[HSE06] LiCuFeO4 [Imma]: calculated energy gap = 2.43 eV
[r²SCAN] AgNb(AsO4)2 [P-3m1]: calculated energy gap = 2.75 eV
[HSE06] LiEuSiO4 [P21/c]: calculated energy gap = 3.55 eV
[r²SCAN] FeCo4Ga5 [P4/mmm]: calculated energy gap = 0.00 eV
[HSE06] YCrW2O8 [P2/c]: calculated energy gap = 0.77 eV
[HSE06] C15H18N2 [P-1]: calculated energy gap = 3.97 eV
[HSE06] CaHg4F10 [I4/m]: calculated energy gap = 3.52 eV
[HSE06] Na2YAcF8 [I-4m2]: calculated energy gap = 8.75 eV
[r²SCAN] Y3Mg3RhIr2 [P-62m]: calculated energy gap = 0.00 eV
[HSE06] CsPuTeO6 [Imma]: calculated energy gap = 2.19 eV
[HSE06] Cu3V4Se8 [Cm]: calculated energy gap = 0.00 eV
[HSE06] Ga4Sb3As [P-43m]: calculated energy gap = 0.47 eV; vs experiment: GaAs0.25Sb0.75 (alloy, F-43m): band gap = 0.68 eV (polycrystal, 300 K, optical)
[HSE06] SrGaNbO5 [C2/c]: calculated energy gap = 4.56 eV
[HSE06] Ca2PdSb2 [C2/m]: calculated energy gap = 0.00 eV
[r²SCAN] Ca2YRh4Sb3 [P-4m2]: calculated energy gap = 0.00 eV
[r²SCAN+U] SnW3(PO4)6 [P1]: calculated energy gap = 1.41 eV
[HSE06] Ag2AuSb [I4/mmm]: calculated energy gap = 0.00 eV
[HSE06] Sc2S2BrCl [Pmm2]: calculated energy gap = 3.06 eV
[HSE06] Ag2As2O7 [Fd-3m]: calculated energy gap = 0.92 eV
[r²SCAN+rVV10] FrTiTe2 [C2/c]: calculated energy gap = 0.88 eV
[HSE06] K3AsSe4 [Pnma]: calculated energy gap = 2.23 eV
[HSE06] RbZnRuBr6 [P312]: calculated energy gap = 1.78 eV
[r²SCAN] Ca5InAl2 [I4/mcm]: calculated energy gap = 0.00 eV
[HSE06] AgAlCl5 [C2/c]: calculated energy gap = 1.46 eV